DFT results

As1 Ga1 In1 Sb1 (space group Pmm2), neutral In_Ga center (site 3 of 3), 24-atom cell by HSE06 -> calculated widest gap near the Fermi level 0.247 eV, calculated gap between filled and empty levels 0.247 eV
H2CuSeO5 (space group P-1), neutral F interstitial, 36-atom cell by HSE06 (remark: doubtful) -> calculated widest gap near the Fermi level 1.817 eV
Ba2 Br1 H3 (space group P3̄m1), Se_Br center, 1 in 9 by B1WC (remark: doubtful: the k-mesh, or the interpolation on it, may be too coarse) -> calculated widest gap near the Fermi level 2.453 eV, net spin moment of the cell 1 μB, largest spin moment on one atom 0.039 μB
Cd1 Hg3 S4 (space group I4̄2m), In_Cd center, 1 in 4 by HSE06 -> calculated widest gap near the Fermi level 0.638 eV, calculated gap between filled and empty levels 0.000 eV